First-principles data

crystal	space group	system	method	remark	result
bare Ru(0001) slab	-	reaction Mo(NtBu)2(NMe2)2 → C12H29MoN4* + H* (by C-H scission; Mo(NtBu)2(NMe2)2 = bis(tert-butylimido)bis(dimethylamido)molybdenum), supercell area of 1.57 nm²	optB88-vdW//r²SCAN+rVV10	not checked against measurements	ΔE, separated reactants → adsorbed products, annealed surface -3.76 eV
amorphous InGaZnO4	-	O atom (of a hydroxyl; neighbours Zn at 2.08 Å (which has 4 O), Ga at 2.13 Å (5 O), In at 2.18 Å (5 O); H at 0.974 Å; 0.97 Å from the defect) at interstitial H (charge +1; as a hydroxyl; nearest metals Zn at 2.5 Å, Ga at 2.5 Å, In at 2.6 Å, In at 3.4 Å and In at 3.4 Å), spectral broadening 1 eV, measured ZnO peak used as the energy calibration standard	r²SCAN with half a core hole	such values missed their lab check; a learned potential made the glass	O K-edge absorption onset at a cross section of 0.25 Mb 533.76 eV; O K-edge absorption centroid position in the 528–548 eV window 540.08 eV; 1st peak energy in O K-XANES (of 3 peaks) 537.0 eV; O K-edge photoabsorption peak location (no. 2 of 3) 539.1 eV; energy of the 3rd of 3 peaks in the O K-edge XAS spectrum 541.2 eV
gas-phase electron-impact dissociative ionization e + BH2(SiH3) → BH(SiH3)⁺ + H + 2e	-	-	B2GP-PLYP-D3(BJ)//ωB97X-D3(BJ)	not checked against measurements	thermochemical reaction threshold ΔE(0 K) 11.73 eV
dissociation of adsorbed CH3CH2CH3 into CH3CH2CH2* and H* on Si-terminated C54 TiSi2(111)	-	-	harmonic transition-state theory on r²SCAN+rVV10//rev-vdW-DF2	the same calculation in rev-vdW-DF2 missed its lab check on barriers	log10 of the rate constant of the forward reaction in s⁻¹ at 200 °C -2.7; log10 of the rate constant of the forward reaction in s⁻¹ at 300 °C -0.2; log10 of the rate constant of the forward reaction in s⁻¹ at 400 °C 1.5; log10 of the reverse rate coefficient in s⁻¹ per surface site at 300 °C, for unit coverages of the reacting species 0.9; log10 of the reactive sticking coefficient at 300 °C -12.8
dinickel silicide	Pnma, No. 62	point defect W_Ni, 4c Ni position, closest atom Si at 2.29 Å	r2SCAN meta-GGA	-	relaxation volume in a 192-site supercell 8.0 Å³; separation between the defect atom and its nearest Si neighbour 2.43 Å; displacement of the W defect atom from its site center 0.12 Å; Bader charge of the W defect atom 0.27 e
reaction 3/4 WSi2(s) + WF6(g) → 7/4 W(s) + 3/2 SiF4(g)	-	-	RPBE//rev-vdW-DF2	this method missed its lab check, putting depositions too far uphill	reaction energy (electronic) -3.77 eV; reaction free energy at 200 °C with each gas at 1 bar -4.10 eV; reaction free energy at 300 °C with each gas at 1 bar -4.17 eV; reaction free energy at 400 °C with each gas at 1 bar -4.24 eV
Mo(110) with one threefold-site O atom per two top-layer Mo atoms (2×1 periodicity)	-	O atom (bonded to C and Si, and to Mo of the surface) of intact adsorbed SiMe3(OMe), surface coverage 0.89 nm⁻²	PBEsol ΔSCF on r²SCAN+rVV10 geometries	not checked against measurements; at best metastable, as a reacted form is lower	core-level O 1s binding-energy shift (relative to O bonded to C and Si in gaseous SiMe3(OMe), after adding the adsorbate-free surface's work function) 0.09 eV
pair of neutral Ne and Xe atoms in vacuum	-	lowest electronic state found, relative to the separated-atom limit	scalar-relativistic LDA	the same calculation in r2SCAN missed its lab check on noble gases' repulsion below 80 eV	E_int at R = 3 Å 0.002 eV; E_int at R = 3.25 Å -0.024 eV
cubic zinc telluride	-	point defect Y_Zn	DD-RSH-CAM	the carriers may be the host's own; spin-orbit coupling matters here, and is left out; this method missed its lab check	(−/+) charge transition level above the VBM 2.35 eV; (−/+) charge transition level below the CBM 0.46 eV
amorphous In-Ga-O with In:Ga = 1:1	-	O atom (neighbours Ga at 1.84 Å (which has 4 O), Ga at 1.92 Å (4 O), In at 2.25 Å (6 O); 2.44 Å from the defect) at interstitial H (charge -1; as H on metal; nearest metals Ga at 1.6 Å, Ga at 2.5 Å, Ga at 2.5 Å, In at 2.9 Å and Ga at 3.2 Å)	r2SCAN meta-GGA	not checked against measurements; a learned potential made the glass; usually not the lowest form at this charge; without the cell's charged background, about 0.2 eV higher per unit of positive charge; with the core hole its sign may differ	initial-state contribution to the O 1s binding energy shift from the average over O atoms in the defect-free film 0.32 eV; initial-state oxygen 1s core-electron binding energy minus that of the same atom without the defect -0.52 eV
ZrNiGa	P-62m, No. 189	-	RPBE	the lattice has imaginary phonons at 295 K in one or more functionals	lattice parameter along the a axis 6.9551 Å; length of lattice vector c 3.4911 Å
dissociation of gas-phase ReH⁺ into Re⁺ and H	-	-	ωB97M-V//ωB97X-D3(BJ)	not checked against measurements	dissociation energy (T = 0 K) 2.45 eV
adsorbed layer of Ni atoms on Si-terminated NiSi2(111)	-	A = 1.15 nm²	optB88-vdW//rev-vdW-DF2	not checked against measurements; the surface itself rearranges	ΔE_f per adsorbate at 13.0 nm^-2 vs. Ni(s), mean -0.32 eV; ΔE_f per adsorbate at 15.6 nm^-2 vs. Ni(s), mean -0.32 eV; ΔE_f per adsorbate at 16.5 nm^-2 vs. Ni(s), mean -0.27 eV; ΔE_f per adsorbate at 18.2 nm^-2 vs. Ni(s), mean -0.18 eV
aqueous-phase [Al(C4H4O6)(H2O)4]+	-	octahedral, singlet, ligand bound by 1 alcohol O and 1 carboxyl O, protonated at alcohol O and carboxyl O; ligand, in any protonation state: L-tartrate	B3LYP-D4/C-PCM with no outer waters	-	largest harmonic wavenumber 3812 1/cm
bare Cu(111) slab	-	bis(ethylcyclopentadienyl)ruthenium adsorbed on a full inhibitor layer of 1-hexyne (bound by BuCCH → C6H9* + ½ H2; 6.1 per nm²), less one molecule per cell,, supercell area of 1.48 nm²	transition-state theory on rev-vdW-DF2//r²SCAN+rVV10	not checked against measurements; with estimated vibrations	log10 of the rate coefficient for molecular desorption in s⁻¹ at 150 °C 12.1
gas-phase dissociative electron attachment e⁻ + InMe2(OSiH3) → InMe2 + SiH3O⁻	-	-	r²SCAN-D4//ωB97X-D3(BJ)	not checked against measurements	thermochemical reaction threshold ΔE(0 K) 1.01 eV
loss of one O atom from adsorbed OSiO to the Rh(211) surface, leaving SiO* and O*	-	-	rev-vdW-DF2	-	TS O···Si distance (bond cleavage) 2.29 Å; magnitude of the imaginary vibrational wavenumber at the saddle point, slab kept rigid 318 1/cm; transition-state net Bader charge of the adsorbate -0.31 e; zero-point vibrational energy correction to the forward reaction barrier -0.05 eV
gaseous CrOCl2	-	-	ωB97X-D3(BJ)	-	dipole moment 0.71 D
amorphous Ga-Zn oxide (Ga:Zn = 1:1)	-	O atom (bonded to 1 Ga and 3 Zn; 3.68 Å from the defect) at an O vacancy (charge +2; the missing O was bonded to 1 Ga and 3 Zn; nearest metals Ga at 2.1 Å, Zn at 2.2 Å, Zn at 2.2 Å, Zn at 2.2 Å and Ga at 3.0 Å)	r2SCAN meta-GGA	not checked against measurements; a learned potential made the glass; includes a lasting rearrangement of the glass; without the cell's charged background, about 0.2 eV higher per unit of positive charge; with the core hole its sign may differ	initial-state contribution to the O 1s binding energy shift from the average over O atoms in the defect-free film 0.22 eV; initial-state oxygen 1s core-electron binding energy minus that of the same atom without the defect 0.04 eV
amorphous SiO2 with a surface F coverage of 4.1 nm⁻²	-	etch step (*O)2SiF2 + CF4(g) → (*O)SiF3 + *OCF3 (CF4 breaking the Si-O back bond), fourfold-coordinated Si, initially 1.56/1.58 Å from its F neighbors and 1.60/1.61 Å from its O neighbors, 1.61 Å bond dissociates, 1.45 nm² simulation cell	HSE06-D3(BJ)//r²SCAN+rVV10 with a ωB97M-V cluster correction	not checked against measurements; one patch of a glass that a learned potential made; one site of one small amorphous model; the surface is metastable, as it has a lower form	E_ads = E(surface + reactant) − E(surface) − E(reactant) -0.23 eV; energy of reaction (infinitely separated reactants to product) 0.15 eV
epitaxial Mg strained to the in-plane lattice of Nb(100)	-	film thickness of 3 monolayers	r²SCAN+rVV10	-	Φ 3.69 eV; nearest-neighbor distance from the first layer to substrate Nb 2.99 Å; unsigned Hirshfeld spin moment per atom in the outermost layer 0.00 Bohr magnetons
4H-silicon carbide	-	point defect Ar_i, at the energy minimum of the migration path	GGA-PBEsol	not checked against measurements	lowest eigenvalue of the elastic dipole tensor in charge state 0 (positive for lattice expansion) 14.7 eV; middle principal value of the elastic dipole tensor P_ij at q = 0 (positive = expands the crystal) 14.7 eV; highest principal component of the elastic dipole tensor, P_max (charge state 0, positive for expansion of the host) 50.2 eV
pair of neutral Cl and Ta atoms in vacuum	-	lowest electronic state found, relative to the separated-atom limit	scalar-relativistic LDA	not checked against measurements	E_int at R = 0.7 Å 538.2 eV; E_int at R = 0.8 Å 328.0 eV; E_int at R = 0.9 Å 201.6 eV
fcc Ir(100) with 7.6 H atoms per nm², deposited at random and annealed	-	mean of 2 samples, 118 Å² surface cell	PBEsol + Boltzmann transport	the same calculation in r2SCAN missed its lab check	diffuse scattering fraction 1 - p (0 for specular scattering) 0.419; Δρ·d per surface, thick-film limit 3.08 μΩ cm nm
Pca2_1 Hf0.5Zr0.5O2 (010) slab in vacuum (6 cation layers)	-	polar axis along c, alternating Hf and Zr planes, 2 HF adsorbed per 27 Å² surface cell on each side	HSE06 on r²SCAN+rVV10 geometries	not checked against measurements; sensitive to the arrangement of H	size of the vacuum-level shift from one face to the other 0.00 eV; change in ionization potential relative to the bare film (from the bulk VBM, averaged over both surfaces) 0.31 eV
second intermediate of Ga-As bond breaking in the aqueous etching of GaAs by H3PO4 (modeled with the Ga(OH)2(H2O)-AsH2 cluster)	-	2 further explicit waters, etchant at 1 mol/L, a path on which the metal first binds the new group; at this point: with the bond whole and a new group other than water on the metal	B3LYP-D4/C-PCM	-	d(Ga–As) for the bond to the leaving group 2.466 Å
wurtzite aluminum nitride	-	nearest-neighbor B_Al–H_i pair, charge -1, Cs symmetry, local vibrational mode: the highest of 5, mainly a stretch of B-H	r2SCAN meta-GGA	-	harmonic frequency 2423 1/cm; wavenumber ν̃ in the harmonic approximation for ²H on the defect's H site 1762 1/cm; ω_harm (defect B: ¹¹B → ¹⁰B) 2429 1/cm
AlH3(N(CH3)3) adsorbed on Al-terminated γ-TiAl(110)	-	-	detailed balance with unit sticking on RPBE//rev-vdW-DF2	the same calculation in rev-vdW-DF2 missed its lab check on binding energies	common logarithm of the desorption rate coefficient k_des in s⁻¹ at 200 °C 7.4; common logarithm of the desorption rate coefficient k_des in s⁻¹ at 300 °C 9.2; common logarithm of the desorption rate coefficient k_des in s⁻¹ at 400 °C 10.4
O vacancy near the o-Hf0.5Zr0.5O2(100)/a-SiO2 interface	-	d = 2.1 Å from interface 2 into a-SiO2, local coordination 2 × Si	HSE06 hybrid DFT	one site in one model	net spin polarization N↑ − N↓ in charge state +2 0.00 Bohr magnetons; shortest Si-Si distance across the vacancy in charge state +2 3.93 Å
amorphous In-Ga-Zn oxide (In:Ga:Zn = 4:2:3)	-	Zn atom (bonded to 4 O at 1.89 to 2.02 Å), defect-free, quenched sample 4	r2SCAN meta-GGA	such values missed their lab check; a learned potential made the glass	⁶⁷Zn C_Q -19.4 MHz; electric field gradient asymmetry parameter 0.23
clean NiSi(010) surface (indexed in Pnma with b as the shortest axis)	-	O atom (bonded to C, and to Si of the surface; O-C 1.36 Å, O-surface Si 1.71 Å) of intact adsorbed Mo(CO)6, surface coverage 0.89 nm⁻²	r²SCAN on r²SCAN+rVV10 geometries	the thin slab distorts; the surface is metastable, as it has a lower form; at best metastable, as a reacted form is lower; a bond of the surface opens	ground-state QTAIM charge of O -1.37 e; Bader atomic charge q(O) in the core-hole final state, hole charge counted -0.85 e; increase in the adsorbate's Bader electron population with the core hole (an overestimate of the charge transfer) 0.74
nitrogen substituting for oxygen in amorphous indium gallium zinc oxide (In:Ga:Zn = 1:3:2)	-	first shell of the O site before the defect is introduced: Ga at 1.85 Å, In at 2.09 and 2.09 Å	HSE06 hybrid DFT	a learned potential made the glass; not checked against measurements, and a related check on crystals missed; one site in one model	ΔE_rxn of O vacancy filling (½N2 reference, charge 0 → -1, E_F = E_C, negative when favored) 0.51 eV; ΔE_rxn of O vacancy filling (½N2 reference, charge +2 → -1, E_F = E_C, negative when favored) 0.30 eV